Ge, substitutional P atom neighboring a substitutional Bi atom, M_tot = 0 μ_B at q = +2, M_tot = 1 μ_B at q = +1 by HISS (remark: one charge is never the lowest (negative U); the pair isn't bound at some charges; such barriers missed their lab check, and real ones can be far lower) -> classical hole capture barrier at charge +1 from the configuration coordinate diagram 0.03 eV
4H-SiC in P63mc, P on Si's site next to interstitial F, 4H polytype, charge 0, Cs symmetry by HSE06 at r2SCAN's lattice (remark: further local modes may be missing) -> ⟨d(P–C)⟩ over 4 C neighbors of the defect P 1.833 Å, ⟨d(F–Si)⟩ over 3 Si neighbors of the defect F 1.871 Å